First-principles data

NiRhF6 [R-3] | HSE06 fit to orders, Monte Carlo | T_C (HSE06, energy mapping) 47 K
LiLa2MoO6 [P21/c], transition: Curie | HSE06 fit to orders, Monte Carlo | T_C (HSE06, energy mapping) 4 K